Simulation summary

1. BAs [F-43m], Ge on B's site at the B core of the 90° Shockley partial, Burgers vector 1/6⟨112⟩, line along ⟨110⟩, glide plane (111), core structure: glide set, with the double-period reconstruction, one defect per 13.5 Å of line: r2SCAN nearest-neighbour distance of Ge in the bulk, charge state +1 2.32 Å, Löwdin atomic charge on Ge in the bulk (q = +1) 0.14 e